hybrid DFT (HSE06) run on Ra2AsI (space group No. 166), (11-20) facet, 4.9 Å film finished: electron affinity = 1.78 eV
HISS run on CdAlSbS (space group R3m), (11-20) surface, 4.3 Å film finished: electron affinity = 3.02 eV
TM run on HfTi2SiO8 (space group Imm2), (010) surface, 9.7 Å film finished: electron affinity = 5.55 eV
HSE06+D3 run on NbOBr2 (niobium oxide dibromide) (space group No. 5), ultrathin sheet, 2 layers finished: electron affinity = 4.45 eV